First-principles data

According to r2SCAN+rVV10, Sn(SCN)F (Pnma) has a bulk modulus of 18 GPa. At the r2SCAN+rVV10 level, tetragonal SnRb2Te5 (I4/mcm) shows a calculated minimum direct band gap of 0.81 eV. According to DFT (r2SCAN), tetragonal BeCu3(101) surface (P4/mmm) has a surface energy γ of 1.91 J m⁻². According to DFT (r2SCAN), ZrMnPt6 (P4/mmm) has a maximum local moment m_max of 4.20 Bohr magnetons, a saturation magnetization of 0.46 T, a Fermi-level spin polarization magnitude of 2 % and a FM stabilisation energy against the most favourable competing order of 6 meV per magnetic atom.